Calculated properties

We ran r2SCAN meta-GGA on CaAgGe (space group P6̄2m) (+1.5% biaxial strain in the (0001) plane, other dimensions held) and found that its density of states N(E) averaged over approximately EF ± 0.2 eV is 0.528 states/eV per atom, its strain energy is 4.009 meV per atom and its average in-plane stress (σxx + σyy)/2 (tensile > 0) is 2.017 GPa.

When Sn₂Pb₃Si₃ (space group R3m) (+2% biaxial strain in the (0001) plane) is calculated with DFT (PBE), the density of states N(E) averaged over approximately EF ± 0.2 eV is 0.152 states/eV per atom, the strain energy is 6.774 meV per atom and the average in-plane stress (σxx + σyy)/2 (tensile > 0) is 1.587 GPa.

When GeO2 (space group Fm-3m) is calculated with DFT (PBE) (remark: doubtful), the density of states N(E) averaged over approximately EF ± 0.2 eV is 0.038 states/eV per atom.

When Ag2PdSn (space group Pm) (+2% biaxial strain in the (001) plane, other dimensions held) is calculated with PBE+SOC, the density of states N(E) averaged over approximately EF ± 0.2 eV is 0.409 states/eV per atom.

When AuTlAsCl (space group P3m1) (at 2 GPa) is calculated with DFT-LDA, the density of states N(E) averaged over approximately EF ± 0.2 eV is 0.543 states/eV per atom.

When Cd₃Cu₃P₄ (space group P4̄2m) (at 6 GPa) is calculated with DFT-LDA (remark: doubtful), the density of states N(E) averaged over approximately EF ± 0.2 eV is 0.440 states/eV per atom.

When K2PbCuCl6 (space group Fm-3m) (at 1 GPa) is calculated with r2SCAN meta-GGA (remark: doubtful), the density of states N(E) averaged over approximately EF ± 0.2 eV is 0.165 states/eV per atom.

We ran DFT (PBEsol) on BaSrRu₂O₆ (space group Amm2) and found that its density of states N(E) averaged over approximately EF ± 0.2 eV is 0.643 states/eV per atom.

When PdNi₇ (space group P2/m) (+1.5% biaxial strain in the (001) plane) is calculated with DFT (PBEsol), the density of states N(E) averaged over approximately EF ± 0.2 eV is 1.675 states/eV per atom, the spin polarization P close to the Fermi level is -79.44 %, the largest atomic spin magnetic moment is 0.681 Bohr magnetons, the strain energy is 6.335 meV per atom and the average in-plane stress (σxx + σyy)/2 (tensile > 0) is 6.045 GPa.

When TiSnTe₄ (space group P2/m) (at 4 GPa) is calculated with r²SCAN+rVV10, the density of states N(E) averaged over approximately EF ± 0.2 eV is 0.442 states/eV per atom.

When FeF₂ (space group P4₂/mnm) is calculated with LDA (VWN), the density of states N(E) averaged over approximately EF ± 0.2 eV is 0.594 states/eV per atom, the spin polarization P close to the Fermi level is -100 % and the largest atomic spin magnetic moment is 3.548 Bohr magnetons. Measurements on FeF2 (P42/mnm) find an ordered moment of 4 μB (for Fe, 23 K).

When Ti2GaAl (space group Cmmm) is calculated with DFT (PBEsol), the density of states N(E) averaged over approximately EF ± 0.2 eV is 0.863 states/eV per atom and the ⟨vF⟩ is 3.204 10⁵ m/s.